Calculated properties

1. grain-boundary F in fcc Cu, S11 (113)[1-10] symmetric tilt boundary, most open Cu substitutional site, solute coverage 1/0.85 nm⁻²: DFT (r2SCAN) (remark: this method missed its lab check) segregation energy from a substitutional site in bulk Cu (negative if bound) -0.18 eV